## reaction Ru(tmm)(CO)2* → Ru(tmm)(CO)* + CO* on Ru/Si-terminated CsCl-type RuSi(110), tmm: trimethylenemethane
optB88-vdW//rev-vdW-DF2 results
remark: the same calculation in rev-vdW-DF2 missed its lab check
activation barrier from the adsorbed reactant: 0.33 eV

## reaction in water with H2O2 and Sn(OH)2(CH3)(OSn(OH)3) as reactants and Sn(OH)3(OOH) and Sn(OH)3(CH3) as products, undissociated solutes at 1 mol L⁻¹ in pure water, no explicit solvent molecules
PBE0-D3(BJ)/SMD//B3LYP-D4 results
remark: checked against only a few measurements
Gibbs energy of reaction at 25 °C: 15.0 kJ/mol

## the reaction HN(CH3)2* → CH3NHCH2* + H* on Cu(111)
harmonic transition-state theory on optB88-vdW//rev-vdW-DF2 results
remark: the same calculation in rev-vdW-DF2 missed its lab check on barriers
log10 of the forward rate constant in s⁻¹ (200 °C): 0.8
log10 of the forward rate constant in s⁻¹ (300 °C): 3.0
log10 of the forward rate constant in s⁻¹ (400 °C): 4.6
log10 of the backward rate constant in s⁻¹ (300 °C, per site at unit coverages): 10.2
log10 of the reaction probability per collision from the gas (300 °C): -6.2

## the second transition state in the aqueous cleavage of the Si-O bond of Si(OH)2F-OSi(OH)3 (a cluster model of SiO2) by OH⁻, no further explicit waters, etchant at 1 mol/L, associative path; at this point: Si-O breaks
B3LYP-D4/C-PCM results
Si-O distance (bond to the leaving group): 2.430 Å
magnitude of the imaginary frequency: 115 cm-1

## bixbyite In2O3 (Ia-3), N_O center, charge 0, spin 1/2, about C1 symmetry, nucleus: O with 4 In at 2.15 to 2.25 Å, 2.89 Å from the atom with the most spin
r²SCAN on HSE06 geometries results
quadrupole coupling eQVzz/h of ¹⁷O: 2.28 MHz
net spin on the atom (in its Voronoi cell): 0.036 electrons

## the reaction CH2NH2* → CHNH2* + H* on Si-terminated tetragonal WSi2(112)
harmonic transition-state theory on rev-vdW-DF2 results
remark: this method missed its lab check on barriers; the surface itself rearranges; the barrier may be too low, as DFT didn't follow the whole path
log10 of the backward rate constant in s⁻¹ (300 °C, per site at unit coverages): 5.1

## low-density non-crystalline InGaZnO4 (mass density 5.53 g/cm³), O atom (bonded to 1 In, 1 Ga and 1 Zn; to 1 In, 1 Ga and 2 Zn without the defect; 3.10 Å from the defect) at an O vacancy holding one H (charge -1; as H on metal; the missing O was bonded to 1 In and 2 Zn; nearest metals Zn at 1.2 Å, In at 1.9 Å, Zn at 2.1 Å, Ga at 3.1 Å and Zn at 3.7 Å)
r2SCAN results
remark: not checked against measurements; a learned potential made the glass; metals trap two of the electrons, and in HSE06 such forms are almost never as stable as charge +1; includes a lasting rearrangement of the glass; without the cell's charged background, about 0.2 eV higher per unit of positive charge; with the core hole its sign may differ
initial-state O 1s binding-energy shift (relative to its element's mean in the defect-free film): -0.51 eV
initial-state O 1s binding-energy shift (relative to the same atom without the defect): -0.52 eV

## monoclinic Ga2O3, Fe_i center, defect charge +1, spin moment 3 μB, concentration 1·10²⁰ cm⁻³, neglecting scattering by free electrons and holes
HSE06 (partly with r²SCAN force constants) + T-matrix and Boltzmann transport results
remark: the same calculation in r2SCAN missed its lab check on dopants that give free carriers; the defect's scattering is probably a little low; leaves out scattering by the defect's spin or reorientation; the longest shear waves are probably too slow; rough, as an atom is too loosely held to be harmonic
mean phonon-defect scattering rate from the force-constant change alone (1 THz): 0.45 ns⁻¹